Within r²SCAN on HSE06 geometries, Cu at the La position in hexagonal lanthanum(III) oxide [No. 164] (charge +2, spin 1, about C1 symmetry, nucleus: La with 7 O at 2.29 to 2.69 Å, 2.67 Å from the atom with the most spin) (remark: a lower, rearranged state exists; the isotropic part lacks core polarization) is found to have an isotropic part of the ¹³⁹La hyperfine tensor of -1.02 MHz and a ¹³⁹La dipolar hyperfine term A_dip (A∥ = A_iso + 2A_dip) of 17.2 MHz.